Simulation summary

We ran PBE on GaIn2P2Sb in #156 (remark: doubtful: it includes the strain energy of another functional's geometry) and found that its formation energy per atom is -0.15 eV per atom. When the (001) surface of Ir-Co compound IrCo4 in #12 (5.4 Å film) is calculated with PBE, the net magnetization is 1.53 μB/atom. We ran PBE+D3(BJ) on a sheet of TiSn2Se6 in R-3 (2 layers) (remark: doubtful: the cells may differ in a second way, such as a distortion that only some of them made, so their differences needn't come from the stated change) and found that its mean nearest-neighbor separation is 2.601 Å, its thickness t measured between outermost atomic centres is 9.127 Å and its average interlayer spacing is 5.992 Å. When the titanium aluminum thallium nitride Ti6AlTlN2 in #225 is calculated with PET-OMat-S (machine-learned potential), the Voigt–Reuss–Hill shear modulus is 42.92 GPa, the polycrystalline Young's modulus (Hill) is 117.5 GPa, the maximum zone-centre vibrational frequency of the computational cell is 595.7 1/cm, the E_mix (ref. Ti3TlN and Ti3AlN, both Pm-3m) is 7.787 meV per atom and the polycrystalline Poisson's ratio ν (Hill average) is 0.368. We ran LDA on the Pt-Ni-Al compound PtNiAl2 in #31 and found that its calculated energy band gap is 0.00 eV. When a sheet of CdI2-type HfS2 (3 layers) is calculated with optB88-vdW, the energy of cleavage is 0.47 J/m2. We ran PBE on Zr substituting for Y (site 2 of 2) in LaY2ScO6 in R3 (1 in 6) and found that its ΔE_sub is 1.63 eV. When the (10-10) surface of 4H-SiC in #186 (10.7 Å film, hydrogen-capped) is calculated with r2SCAN, the surface formation energy with respect to the bulk and H2 molecules is -0.011 J/m2.